With PBEsol, we obtain for Ba₂ZrTiO₆ [P4/mmm] a ρ of 6.251 g/cm³, a ⟨dNN⟩ of 2.173 Å, a mean Ti–neighbor distance (6 nearest neighbors) of 1.994 Å and a mean Zr–neighbor distance (6 nearest neighbors) of 2.081 Å.

With PBEsol, we obtain for MgZn₃Ge₄Te₁₂ [Pm] a ρ of 6.046 g/cm³, a ⟨dNN⟩ of 2.736 Å, an a-axis length of 9.756 Å, a lattice parameter b of 4.194 Å, a c lattice constant of 13.71 Å and a ∠(a, c) of the conventional cell of 90.88 degrees.

Calculations on BaCu₂B₂O₆ [I4/mcm] with PBE (remark: not the ground state) yield a ρ of 4.039 g/cm³, a ⟨dNN⟩ of 1.616 Å, an a-axis length of 9.192 Å, a c lattice constant of 7.436 Å and a mean Ba–neighbor distance (8 nearest neighbors) of 2.802 Å.

Calculations on Sn2Pb5GeTe2Se6 [Cm] with rVV10 yield a ρ of 6.995 g/cm³, a ⟨dNN⟩ of 2.846 Å, an a-axis length of 9.183 Å, a lattice parameter b of 8.822 Å, a c lattice constant of 12.99 Å and a ∠(a, c) of the conventional cell of 110.6 degrees.